DFT results

formula	symmetry	case	expt.	functional	result
WS2	P63/mmc	-	band gap 1.4 eV (bulk, indirect)	rSCAN	calculated band-gap energy 1.00 eV
ordered Sn0.25Ge0.25Si0.5O2	Cmmm	point defect V_O^{0} (next to 1 Ge and 2 Si), 24-atom cell, from the pure elements	-	PBE+D3(BJ)	defect formation energy 4.13 eV
TiSi	-	(010)-oriented slab, about 8 Å thick	-	DFT-PBE	DOS within ~0.2 eV of EF 0.839 states/eV per atom
Zr2Au	I4/mmm	(101)-oriented surface, 6.3 Å film	-	DFT-PBEsol	DOS within ~0.2 eV of EF 1.154 states/eV per atom
HfTiO4	I41/amd	(110) surface, 4.8 Å film	-	DFT-PBE	ionization potential 7.56 eV
A-type Y2O3	P-3m1	(0001) surface, 5.9 Å film	-	DFT-PBE	ionization potential 6.35 eV
B2O3	R-3c	sheet, 4 layers	-	rev-vdW-DF2	cleavage energy 0.28 J m⁻²
ordered Zr0.25Ti0.75Si2	Amm2	point defect Ge_Si (next to 2 Si, 4 Ti and 2 Zr), 1 in 24	-	PET-OMat-S (machine-learned potential)	substitutional energy 0.27 eV